Calculated properties

methylated a-SiO2 representing SiOCH, with surface densities of 2.8 nm⁻² for Si-CH3 and 1.4 nm⁻² for OH, reaction O-[C3H9Si]* + RuCp2 → O-Ru(C5H5)* + [C3H9Si]C5H5 (RuCp2 = bis(cyclopentadienyl)ruthenium) at a full inhibitor layer of (dimethylamino)trimethylsilane (bound by SiMe3(NMe2) + H* → SiC3H9* + C2H7N; 0.7 per nm²), 1.45 nm² cell, gas at 10 Pa; transition-state theory on ωB97M-V//r²SCAN+rVV10 (remark: not checked against measurements; a higher saddle may lie on the way; from a constrained structure, not a true saddle; one patch of a glass that a learned potential made; the slab may have a lower form; with estimated vibrations); base-10 logarithm of the per-site net rate in s⁻¹ at 150 °C, assuming no competing reactions -36.5; base-10 logarithm of the per-site net rate in s⁻¹ at 250 °C, assuming no competing reactions -29.4; base-10 logarithm of the per-site net rate in s⁻¹ at 350 °C, assuming no competing reactions -24.7